DFT results

compound; system; method; remark; result
Rh deposition on the (111) face of Rh via thermal ALD half-cycles of Rh(acac)3 and N₂O; doses: 10 Pa for 2 s then 100 Pa for 10 s, with 5 s purges, acac: acetylacetonate; a mean-field microkinetic model on optB88-vdW//rev-vdW-DF2 (worse than guessing on published processes); "this model missed its lab check; the model has no sink for the precursor's carbon, so any that stays limits growth"; ALD window lower temperature limit, 50–400 °C scan 250 °C
thermal ALD of Ru films on a Ru(0001) substrate by alternating pulses of Ru(CH3)Cp(CO)2 and N₂H₄; doses: 10 Pa for 2 s then 100 Pa for 10 s, with 5 s purges; a mean-field microkinetic model on optB88-vdW//rev-vdW-DF2 (worse than guessing on published processes); "this model missed its lab check; the model has no sink for the precursor's carbon, so any that stays limits growth; near this end, the cycles swing, perhaps falsely, and their mean is taken"; ALD window lower temperature limit, 50–400 °C scan 375 °C
thermal ALD of Mo on Mo(321) from Mo(N(CH3)2)4, then O3; doses: 10 Pa for 2 s then 100 Pa for 10 s, with 5 s purges; a mean-field microkinetic model on rev-vdW-DF2 (worse than guessing on published processes); "this model missed its lab check; every site acts as a step edge in the model; the model has no sink for the precursor's carbon, so any that stays limits growth; saturation is unsure, as dense layers rebuild the surface; rests on which adsorbates are assumed to crowd each other; the precursor may go on decomposing, so the real window may end far lower; the film may be impure; by-products leave only because the model's crowding weakens their binding"; ALD window lower temperature limit, 50–400 °C scan 350 °C
thermally activated ALD of Ir on the (111) face of iridium by dosing Ir(EtCp)(1,3-cyclohexadiene), then NH₃ and finally H₂ in each cycle; doses: 10 Pa for 2 s then 100 Pa for 10 s then 100 Pa for 10 s, with 5 s purges, chd: 1,3-cyclohexadiene; a mean-field microkinetic model on optB88-vdW//rev-vdW-DF2 (worse than guessing on published processes); "this model missed its lab check; the model has no sink for the precursor's carbon, so any that stays limits growth"; ALD window lower temperature limit, 50–400 °C scan 400 °C
thermal ALD of RuSi on Ru/Si-terminated CsCl-type RuSi(110) from Ru(C6H6)(chd), then SiCl4, then H2; doses: 10 Pa for 2 s then 100 Pa for 10 s then 100 Pa for 10 s, with 5 s purges, chd: 1,3-cyclohexadiene; a mean-field microkinetic model on rev-vdW-DF2 (worse than guessing on published processes); "this model missed its lab check; growth from the precursor alone may be false; the model has no sink for the precursor's carbon, so any that stays limits growth; some by-products' volatility is assumed; rests on which adsorbates are assumed to crowd each other; the precursor may go on decomposing, so the real window may end far lower; the film may be impure"; ALD window lower temperature limit, 50–400 °C scan 400 °C
thermal ALD of WSi2 on Si-terminated tetragonal WSi2(112) from WCl6, then SiH3Cl; doses: 10 Pa for 2 s then 100 Pa for 10 s, with 5 s purges; a mean-field microkinetic model on optB88-vdW//rev-vdW-DF2 (worse than guessing on published processes); "this model missed its lab check; some by-products' volatility is assumed; saturation is unsure, as dense layers rebuild the surface; a dose's limit may be the assumed depth at some temperatures"; "ALD window lower temperature limit, 50–400 °C scan 325 °C; upper temperature limit of the ALD window (scanned from 50 to 400 °C) 400 °C"
RhSi deposition by thermal ALD on (011)-oriented, silicon-terminated RhSi (isostructural with MnP, b < a < c) exposed successively to RhCl₃, SiH₄ and H₂ in each cycle; doses: 10 Pa for 2 s then 100 Pa for 10 s then 100 Pa for 10 s, with 5 s purges; a mean-field microkinetic model on rev-vdW-DF2 (worse than guessing on published processes); "this model missed its lab check; growth from the precursor alone may be false; some by-products' volatility is assumed; saturation is unsure, as dense layers rebuild the surface; rests on which adsorbates are assumed to crowd each other; by-products leave only because the model's crowding weakens their binding; a dose's limit may be the assumed depth at some temperatures; near this end, growth may be false, as a reactant would probably just condense"; "ALD window lower temperature limit, 50–400 °C scan 125 °C; upper temperature limit of the ALD window (scanned from 50 to 400 °C) 150 °C"
thermal ALD of TiSi2 on Si-terminated C54-TiSi2(111) from TiI4, then Si2Cl6, then H2; doses: 10 Pa for 2 s then 100 Pa for 10 s then 100 Pa for 10 s, with 5 s purges; a mean-field microkinetic model on rev-vdW-DF2 (worse than guessing on published processes); "this model missed its lab check; saturation is unsure, as dense layers rebuild the surface; rests on which adsorbates are assumed to crowd each other"; "ALD window lower temperature limit, 50–400 °C scan 300 °C; upper temperature limit of the ALD window (scanned from 50 to 400 °C) 350 °C"